Crystal; Space group; Case; Theory; Remark; Result
intermetallic NbMo₃; Cmmm; -; PBEsol; without LO-TO splitting; highest zone-center phonon 264 cm-1
GaIn₃TeSe₃; Cm; +2% uniaxial deformation along [001]; PBE+D3(BJ); -; "energy relative to the unstrained cell 1.821 meV/atom; uniaxial stress, positive in tension 1.073 GPa"